Crystal	Space group	System	Theory	Remark	Result	lab value
monoclinic Na2MgZnSTe2	Cm, no. 8	-	DFT-PBEsol	-	shear modulus (Hill average) 9.67 GPa; Young's modulus (Hill average) 25.58 GPa; Poisson's ratio (Hill average) 0.323; longitudinal speed of sound in a polycrystal 3.124 km/s; transverse speed of sound in a polycrystal 1.597 km/s	-
La3Y3Mg2InAl3	Imm2	-	DFT-PBEsol	-	longitudinal speed of sound in a polycrystal 4.472 km/s; transverse speed of sound in a polycrystal 2.610 km/s; elastic Debye temperature 290.6 K	-
tetragonal SnGeSi6	P-42m, no. 111	ε_biax = -1.2% in the (001) plane	DFT-r2SCAN	-	calculated band gap 0.19 eV	-
rhombohedral sodium bismuth selenide NaBiSe2	R-3m, no. 166	-	DFT-PBEsol	-	lowest optical phonon at the zone centre (negative if imaginary) 77.82 cm⁻¹	-
hexagonal intermetallic CuIn	P63/mmc, no. 194	-	DFT-PBEsol	without LO-TO splitting	top optical phonon 245 cm⁻¹	-
orthorhombic intermetallic Ru3Cu	Pmmm, no. 47	-	DFT-r2SCAN	-	resistivity at 300 K 24.2 μΩ cm	-
Ca2NH	P-3m1	-	DFT-r2SCAN	-	lowest optical phonon at the zone centre (negative if imaginary) 181.3 cm⁻¹	-
tetragonal barium titanium oxide	P4mm, no. 99	ε_biax = -2.4% in the (110) plane	SOGGA	-	calculated band gap 1.76 eV	unstrained BaTiO3 (perovskite, P4mm): band gap 3.3 eV (approximate)
Zr5VN6	P-3m1	-	HISS	not the ground state; doubtful	calculated band gap 0.00 eV	-
tetragonal intermetallic TiHfZr2	P4/mmm, no. 123	-	DFT-HSE06	without LO-TO splitting	top optical phonon 167 cm⁻¹	-
tetragonal intermetallic V3Mo2Ru	P4/mmm, no. 123	-	DFT-HSE06	-	density of states within about 0.2 eV of the Fermi level 0.464 states/eV per atom	-
orthorhombic intermetallic Zr4Nb4Al3Ga	Amm2, no. 38	-	DFT-PBEsol	-	density of states within about 0.4 eV of the Fermi level 0.810 states/eV per atom	-
monoclinic tin cadmium sulfide SnCdS2	C2, no. 5	-	DFT-PBEsol	-	volume 23.7 Å³ per atom	-
rhombohedral intermetallic Ag2Ni3In	R-3m, no. 166	using the Mg2Ni3In cell parameters	DFT-PBEsol	-	resistivity from phonons at 300 K (in the basal plane) 25.63 μΩ cm; resistivity from phonons at 300 K (along c) 21.04 μΩ cm; electron-phonon coupling constant λ 0.300; electrons' mean free path at 300 K 5.307 nm	-
Fe6AlGe	P4/mmm	-	PBEsol+DMFT	-	largest lasting moment of a d shell in the paramagnet 1.718 μB; largest instantaneous moment of a d shell 2.288 μB	-
RbAlTe2	I4/mcm	-	GW (G0W0@r2SCAN)	-	calculated band gap 3.20 eV	-